Simulation summary

Task: estimate the GGA-PBE result for Sr2Mg in I4/mmm.
Answer: density 2.58 g/cc, signed distance to the hull of all other phases (positive above) 18 meV/atom, cohesive energy per atom 1.61 eV atom⁻¹ and DOS at the Fermi level 1.01 per eV per atom

Q: What does r²SCAN give for Aurivillius-phase SrBi2Ta2O9 in Cmc2_1?
A: The heat of formation is -2.60 eV atom⁻¹.

Task: estimate the r²SCAN+rVV10 result for beta-GaO(OH) in Pmn2_1 (remark: without LO-TO splitting).
Answer: ω_max(Γ) 2721 cm⁻¹

Q: What does r²SCAN give for Li6CaPb2O6 in R-3?
A: The hole effective mass in the heaviest direction is 7.78 m_e, the splitting between the top two valence bands at the VBM is 0.29 eV, the minimum energy separation to the next conduction band for states near the CBM is 0.96 eV and the smallest separation ΔE_min to the next band for near-edge hole states is 0.12 eV.